Simulation summary

| formula | case | method | remark | ¹⁷O quadrupolar coupling constant C_Q [MHz] |
|---|---|---|---|---|
| amorphous InGaZnO4 (cooled at 3 K/ps) | O atom (bonded to 1 In, 1 Ga and 2 Zn; 3.91 Å from the defect) at interstitial H (charge -1; as H on metal; nearest metals Ga at 1.7 Å, Zn at 1.9 Å, Ga at 2.4 Å, Ga at 2.6 Å and Ga at 3.2 Å) | HSE06 on r2SCAN geometries | such values missed their lab check; a learned potential made the glass; usually not the lowest form at this charge | -2.96 |